{"formula": "ordered Hf0.5Zr0.5O2", "sg": "Pc, No. 7", "case": "Ta_Hf-V_Hf pair, ferroelectric orthorhombic phase with alternating (001) planes of Hf and Zr, q = -3", "xc": "r2SCAN meta-GGA", "net Bader charge of one oxygen atom located 1.3 Å from the centre of the defect [e]": -1.24, "net Bader charge of one oxygen atom located 1.4 Å from the centre of the defect [e]": -1.25, "net Bader charge of one oxygen atom located 2.5 Å from the centre of the defect [e]": -1.24, "net Bader charge of one oxygen atom located 2.7 Å from the centre of the defect [e]": -1.32, "net Bader charge of one oxygen atom located 2.9 Å from the centre of the defect [e]": -1.33, "net Bader charge of one zirconium atom located 2.9 Å from the centre of the defect [e]": 2.66}